First-principles data

| crystal | case | theory | remark | result |
|---|---|---|---|---|
| the reaction cyclo[CH2CH2CH2CH2CH2CH2]* → cyclo[CH2CH2CH2CH2CH2CH]* + H* on Rh(211) | - | harmonic transition-state theory on RPBE//rev-vdW-DF2 | the reactant is unbound in this method, so this means little | log10 of the forward rate constant in s⁻¹ (200 °C) 8.3; log10 of the forward rate constant in s⁻¹ (300 °C) 9.0; log10 of the forward rate constant in s⁻¹ (400 °C) 9.6 |
| α-quartz silica | vanadium incorporated on the Si sublattice | G₀W₀@r2SCAN + r2SCAN relaxation energies | less sure for a partly filled d or f shell; the host's gap may be too narrow; not converged with the cell's size; not checked against measurements | transition level above valence band (+1/0) 4.05 eV |